First-principles data

We ran RPBE against the same structure relaxed again on Mg2O4Pb in P4122 (compare: structure) and found that its energy in RPBE above the lower structure in its try's report is 15 meV per atom.